First-principles data

formula  theory  remark  result
2D heterostructure W0.75Mo0.25S2/SiH  HSE06 with r2SCAN's spin-orbit shift  -  calculated bandgap of SiH 2.907 eV; calculated bandgap of W0.75Mo0.25S2 2.048 eV
Mo0.75W0.25Te2 on PtSTe  HSE06 with r2SCAN's spin-orbit shift  -  calculated bandgap of PtSTe 1.230 eV; calculated bandgap of Mo0.75W0.25Te2 1.328 eV
2D heterostructure PtTeSe/W0.25Mo0.75S2  HSE06 with r2SCAN's spin-orbit shift  -  calculated bandgap of W0.25Mo0.75S2 2.064 eV; calculated bandgap of PtTeSe 1.131 eV
HfS2 on WTeS  HSE06 with r2SCAN's spin-orbit shift  -  calculated bandgap of WTeS 1.649 eV; calculated bandgap of HfS2 2.007 eV
2D heterostructure WS2/MoSeS  HSE06 with r2SCAN's spin-orbit shift  -  calculated bandgap of MoSeS 1.938 eV; calculated bandgap of WS2 2.044 eV
2D heterostructure W0.75Mo0.25Se2/MoSeS  HSE06 with r2SCAN's spin-orbit shift  -  calculated bandgap of MoSeS 1.938 eV; calculated bandgap of W0.75Mo0.25Se2 1.741 eV
PdS2 on WS2  HSE06 with r2SCAN's spin-orbit shift  -  calculated bandgap of WS2 2.044 eV; calculated bandgap of PdS2 2.214 eV
2D heterostructure WTeSe/WSi2N4  HSE06 with r2SCAN's spin-orbit shift  -  calculated bandgap of WSi2N4 2.730 eV; calculated bandgap of WTeSe 1.493 eV
2D heterostructure ZnPS3/WSi2N4  HSE06 with r2SCAN's spin-orbit shift  -  calculated bandgap of WSi2N4 2.730 eV; calculated bandgap of ZnPS3 3.430 eV
Mo0.75W0.25Te2 on WSe2  HSE06 with r2SCAN's spin-orbit shift  -  calculated bandgap of WSe2 1.720 eV; calculated bandgap of Mo0.75W0.25Te2 1.328 eV
Sb2Te3 on PtSTe  HSE06 with r2SCAN's spin-orbit shift  -  calculated bandgap of PtSTe 1.230 eV; calculated bandgap of Sb2Te3 0.718 eV
2D heterostructure SnSe2/MoSeTe  HSE06 with r2SCAN's spin-orbit shift  unreliable, as it has next to no gap  calculated bandgap of MoSeTe 1.592 eV; calculated bandgap of SnSe2 1.452 eV